DFT results

Task: estimate the r2SCAN+rVV10 result for a Re-on-Mn substitution (Re_Mn) in tetragonal Y2MnNi4P3 (#115) (1 of 4 replaced).
Answer: electronic DOS in a window of about ±0.4 eV centered on the Fermi energy 0.538 states/eV per atom, spin polarization near the Fermi level 7.65 %, total magnetic moment per cell 12.16 μ_B and maximum spin magnetic moment on a single atom 3.671 μ_B

Task: estimate the mTASK result for monoclinic Ga2AlN2As (#6).
Answer: electronic DOS in a window of about ±0.4 eV centered on the Fermi energy 0.050 states/eV per atom

Q: What does MS1 give for tetragonal Sr2Au3Al4Sb (#115)?
A: The electronic DOS in a window of about ±0.4 eV centered on the Fermi energy is 0.419 states/eV per atom.

Q: What does PBEsol give for orthorhombic CaMgPd (#62)?
A: The electronic DOS in a window of about ±0.4 eV centered on the Fermi energy is 0.410 states/eV per atom.

Task: estimate the PBEsol result for a neutral Ni vacancy (site 2 of 3) in VNi5 (Cmmm) (36-atom cell).
Answer: electronic DOS in a window of about ±0.4 eV centered on the Fermi energy 1.119 states/eV per atom

Task: estimate the r2SCAN result for orthorhombic Mg6ZnGa (#38).
Answer: electronic DOS in a window of about ±0.4 eV centered on the Fermi energy 0.323 states/eV per atom

Task: estimate the r2SCAN result for orthorhombic TaMo5Ir6 (#25).
Answer: electronic DOS in a window of about ±0.4 eV centered on the Fermi energy 0.585 states/eV per atom and ΔE_mix vs. Pmma MoIr and Pmma TaIr -7.516 meV per atom

Q: What does PBEsol give for a Pd-on-Ag substitution (Pd_Ag) (7-fold site) in monoclinic FeAg3F7 (#8) (1 of 9 replaced)?
A: The electronic DOS in a window of about ±0.4 eV centered on the Fermi energy is 0.323 states/eV per atom, the spin polarization near the Fermi level is 36.49 %, the total magnetic moment per cell is 11.02 μ_B and the maximum spin magnetic moment on a single atom is 3.894 μ_B.

Q: What does PBEsol give for monoclinic K2MoCl4Br2 (#12)?
A: The electronic DOS in a window of about ±0.4 eV centered on the Fermi energy is 0.405 states/eV per atom, the spin polarization near the Fermi level is 99.44 % and the maximum spin magnetic moment on a single atom is 1.427 μ_B.

Q: What does r2SCAN give for cubic Cr4Ru8BeSn3 (#221) (remark: not the ground state)?
A: The electronic DOS in a window of about ±0.4 eV centered on the Fermi energy is 0.758 states/eV per atom, the spin polarization near the Fermi level is 50.78 %, the VRH shear modulus G is 104.2 GPa, the polycrystalline Young's modulus (Hill) is 267.1 GPa, the maximum phonon frequency at Γ (simulation cell) is 345.0 1/cm and the maximum spin magnetic moment on a single atom is 2.806 μ_B.

Q: What does PBEsol give for a neutral La vacancy in La2Ni4AuSb3 (P-4m2) (30-atom cell)?
A: The electronic DOS in a window of about ±0.4 eV centered on the Fermi energy is 0.638 states/eV per atom.

Q: What does r2SCAN give for a Sb-on-Sn substitution (Sb_Sn) (next to 3 In, 4 Ni and 2 Rh) in orthorhombic RhNi5In3Sn3 (#25) (1 of 6 replaced)?
A: The electronic DOS in a window of about ±0.4 eV centered on the Fermi energy is 0.491 states/eV per atom.

Q: What does r2SCAN give for orthorhombic MgZrPd2 (#63)?
A: The electronic DOS in a window of about ±0.4 eV centered on the Fermi energy is 0.601 states/eV per atom.

Q: What does vdW-DF3-opt1 give for tetragonal La2ZnIn (#123)?
A: The electronic DOS in a window of about ±0.4 eV centered on the Fermi energy is 0.911 states/eV per atom.

Task: estimate the HSE06 result for trigonal Ta2NbWCo8 (#156) (remark: doubtful: the cells may be in different spin or electronic states, so their differences needn't come from the stated change).
Answer: electronic DOS in a window of about ±0.4 eV centered on the Fermi energy 0.514 states/eV per atom, spin polarization near the Fermi level -7.42 % and maximum spin magnetic moment on a single atom 2.177 μ_B

Q: What does PBEsol give for a neutral vacancy on the C sublattice (V_C) (next to 6 Ta) in hexagonal Ta2W3C5 (#187) (calculated in a cell of 40 atoms)?
A: The electronic DOS in a window of about ±0.4 eV centered on the Fermi energy is 0.358 states/eV per atom.

Q: What does HSE06 give for MnCo2Al (Fm-3m)?
A: The electronic DOS in a window of about ±0.4 eV centered on the Fermi energy is 0.472 states/eV per atom, the spin polarization near the Fermi level is -44.78 % and the maximum spin magnetic moment on a single atom is 3.910 μ_B.

Task: estimate the HSE06 result for rhombohedral Y8C3NS4 (#166).
Answer: electronic DOS in a window of about ±0.4 eV centered on the Fermi energy 0.128 states/eV per atom

Q: What does v2-sregTM give for Hf4InN (P2/m) (remark: doubtful: the average over energy may be far from the value at the Fermi level itself, and can even change the other way)?
A: The electronic DOS in a window of about ±0.4 eV centered on the Fermi energy is 0.596 states/eV per atom.

Q: What does LDA give for Ta substituting for Zr (8-fold site) in Zr4MnRh3 (P4/mmm) (1 in 16)?
A: The electronic DOS in a window of about ±0.4 eV centered on the Fermi energy is 0.852 states/eV per atom.

Task: estimate the HSEsol result for a Zn-on-Fe substitution (Zn_Fe) in cubic NbFe2 (#227) (1 of 16 replaced).
Answer: electronic DOS in a window of about ±0.4 eV centered on the Fermi energy 0.674 states/eV per atom, spin polarization near the Fermi level 34.66 % and maximum spin magnetic moment on a single atom 2.789 μ_B

Q: What does AM05 give for rhombohedral WTi2VC4 (#166)?
A: The electronic DOS in a window of about ±0.4 eV centered on the Fermi energy is 0.376 states/eV per atom.

Q: What does r2SCAN+D3(BJ) give for orthorhombic SbAs (#44) (remark: doubtful)?
A: The electronic DOS in a window of about ±0.4 eV centered on the Fermi energy is 0.108 states/eV per atom.

Task: estimate the PBEsol result for a neutral Au-on-Ag antisite defect (Au_Ag) (site 3 of 7) in trigonal Au3Ag7In2 (#156) (calculated in a cell of 48 atoms).
Answer: electronic DOS in a window of about ±0.4 eV centered on the Fermi energy 0.322 states/eV per atom